Computed values

Within DFT (r2SCAN), Al₂SnSe in I-42d is found to have a c44 of 35.89 GPa, a ν (Hill average) of 0.272, a speed of sound (longitudinal, polycrystalline) of 4.811 km s⁻¹, a speed of sound (shear waves, polycrystal) of 2.691 km s⁻¹ and a θD from the mean sound velocity of 297.9 K.